Computed values

formula  symmetry  case  functional  change in volume [%]
tetragonal Pb2BiTaO6  No. 123  3 GPa  DFT-PBE  -2.512
rhombohedral Ta5Al2C3  No. 166  4 GPa  DFT-PBE  -1.793
rhombohedral K6IrCrF12  No. 166  2 GPa  DFT-PBE  -4.619
trigonal SnTiTe4  No. 164  3 GPa  rev-vdW-DF2  -7.203
tetragonal LaIrGe3  No. 107  4 GPa  DFT-PBE  -3.524
SiWO5  I4mm  at 6 GPa  DFT-PBE  -3.695
Hf3Nb2C5  R-3m  at 5 GPa  DFT (r2SCAN)  -1.756
rhombohedral Co3PdSi4  No. 146  16 GPa  DFT-PBEsol  -5.987
2H-LiNbS2  -  8 GPa  DFT-PBE  -7.914
rhombohedral Si5C3  No. 160  3 GPa  PBE+D3(BJ)  -2.166
rhombohedral ZnAuAlO4  No. 160  16 GPa  DFT-PBEsol  -7.210
hexagonal CsInO2  No. 194  16 GPa  DFT-PBEsol  -11.83
trigonal Ir3Co7  No. 156  10 GPa  DFT (r2SCAN)  -3.536
tetragonal InGeSbTe4  No. 119  6 GPa  DFT-PBEsol  -9.832
trigonal TiMoN2  No. 164  10 GPa  DFT-PBEsol  -2.792
1T-titanium diselenide  -  4.5 GPa  PBE+D3(BJ)  -7.621